Simulation summary

Calculations on a (100)-oriented TiO$_2$/SiO$_2$ superlattice in the rutile structure (3 and 1 cation planes in turn, stress-free, space group P2/m, the ideal rutile cell's axes, single domain at 0 K and fixed strain) with PBEsol (remark: the same calculation in r2SCAN+rVV10 missed its lab check; undoped rutile TiO2 comes out much too soft) yield a lowest principal value of the static dielectric constant κ of 35.4, an intermediate principal static dielectric constant of 69.7 and a static dielectric constant ε$_s$ (largest principal component) of 245.

Calculations on MeNH2 adsorbed on amorphous SiO2 with 4.1 OH per nm² (coverage 0.69 per nm², intact) with rev-vdW-DF2//r2SCAN+rVV10 (remark: the same calculation in r2SCAN+rVV10 missed its lab check; one small patch, and a learned potential made the glass; the surface is metastable, as it has a lower form) yield a binding energy to the surface (negative if bound) of -1.01 eV.

With RPBE//r2SCAN+rVV10, we obtain for the ligand transfer O* + Hacac → O-H* + acac*, which hands acac to a top Ti atom (originally bonded to 5 O) on bare anatase TiO$_2$(101) (1.55 nm² cell) (remark: not checked against measurements) a binding energy of the reactant on the surface before reaction (negative if bound) of 0.07 eV and a ΔE$_{rxn}$ (separated reactants → product) of -0.05 eV.

Calculations on C14 Laves phase KAu$_2$ (P6$_3$/mmc, no. 194) (r2SCAN structure) with LAK + Boltzmann transport with a constant mean free path (remark: the same calculation in r2SCAN missed its lab check) yield a single-band carrier concentration at 295 K from the absolute value of the mean R$_H$ of 2.82 ×10²² cm⁻³ and a ratio of Hall mobility to mean free path (in nm) at 295 K of 1.09 cm²/Vs.